Calculated properties

1. Co2P in Fm-3m: the RPA on formation and cohesion (on r2SCAN's orbitals) cohesive energy in the random-phase approximation 4.34 eV/atom